DFT results

Calculations on one impact of a neutral 25 eV Ar atom on α-cristobalite SiO2(101) with 4.9 single silanols per nm², after adding 2.5 HCl per nm² (incident along the normal, aimed at a point 0.1 Å from the highest Si atom, on a line that passes 1.16 Å from H 0.5 Å above the top and 0.81 Å from O 0.1 Å below the top, slab at 0 K) with r2SCAN molecular dynamics (remark: not checked against measurements; one trajectory, not a mean) yield an exit angle of the reflected Ar (from the normal) of 45 degrees and a scattering angle of the reflected Ar (from its incident direction) of 135 degrees.